Formula; Symmetry; Case; Functional; Remark; Result
HoTlTe4; P4/nbm; -; HSE06; 4f levels left out; calculated VBM–CBM gap 0.49 eV
layered perovskite RuSr2O4; -; -; PBEsol; -; magnetic moment per atom 0.00 μ_B/atom
Sn4PtRh2; C2/m; -; r2SCAN; -; bulk modulus 128 GPa
Bi4GeTe7; P-3m1; neutral Bi-site vacancy; r2SCAN+rVV10; -; M_tot(with vacancy) − M_tot(pristine) 0.00 Bohr magnetons
Ta2BaK2O7; I4/mmm; -; r2SCAN; -; "shear modulus μ 60 GPa; Young's modulus 152 GPa"
ordered Hg0.2Cd0.8Te (11-20) surface; R3m; -; band alignment (HSE06, as a correction to r2SCAN+rVV10); -; "energy difference EC − E(H⁺/H₂) at pH 7 (HSE06, vacuum scale) -0.36 eV; E(O₂/H₂O) − EV (HSE06, pH 7) 0.26 eV; HSE06 limiting driving force for water splitting at pH 7 on the most stable surface -0.36 eV"
V3CaO8; P21/m; -; r2SCAN+U; -; magnetic moment per atom 0.00 μ_B/atom
Sc3YO6; P21/m; Mn incorporated on the Sc sublattice; r2SCAN, against HSE06's band edges; -; "donor depth below Ec 2.00 eV; acceptor CTL w.r.t. VBM 2.82 eV; deepest defect level measured from the nearest band edge 2.00 eV"
ordered Ge0.5Si0.5O2 (100) surface; Cmmm; -; r2SCAN; -; surface energy γ 1.38 J/m²
SnZr3O8; P-43m; -; TASK; -; excess of the minimum direct energy gap over Eg (DFT, TASK functional) 0.05 eV
FeDyO3; Pnma; -; r2SCAN; 4f moments left out; magnetic moment per atom 0.00 μ_B/atom
LiSiB; F-43m; -; r2SCAN+rVV10; -; "mass density 2.45 g/cm3; formation energy ΔEcp relative to the most competing phases 30 meV per atom; E_coh 4.43 eV/atom"
CuZnZrTe3; C2/m; -; r2SCAN; -; enthalpy of formation -0.58 eV/atom
HgY4Se2 (012) surface; Cmcm; -; r2SCAN+rVV10; -; work function φ 3.62 eV
AlTc2Zr3; P-3m1; -; r2SCAN; -; "mass density 7.56 g/cm3; formation energy ΔEcp relative to the most competing phases 5 meV per atom; E_coh 6.02 eV/atom; electronic density of states at the Fermi level N(EF) 0.42 per eV per atom"
Tc2TiSb (210) surface; Fm-3m; -; r2SCAN; -; surface energy γ 2.24 J/m²
Ga7RuB8F32; P1; -; r2SCAN; -; "mass density 3.05 g/cm3; formation energy ΔEcp relative to the most competing phases 131 meV per atom; E_coh 4.71 eV/atom"
TaGe2 (11-21) surface; P6222; -; the study of adsorption in HSE06+D4 (starting from r2SCAN's structures); -; "H adsorption energy (HSE06+D4) -0.41 eV; S adsorption energy (HSE06+D4) -1.81 eV; E_ads(H) − E_ads(S) (HSE06+D4) 1.40 eV"
ZrZnN2 (011) surface; Pna21; -; r2SCAN; may be polar; surface energy γ 1.72 J/m²
HfSb (110) surface; P213; -; r2SCAN; -; work function φ 4.55 eV
Hg2NiTeO6; R-3; (01-15) surface; r2SCAN; -; surface energy γ 0.96 J/m²
Zn5V4; I4/mmm; -; r2SCAN; -; enthalpy of formation -0.08 eV/atom
MgVO3; Cmcm; -; r2SCAN+U; the magnetic order is undecided; magnetic moment per atom 0.00 μ_B/atom
GaIn2N3; Cmc21; -; HSE06; -; calculated VBM–CBM gap 1.35 eV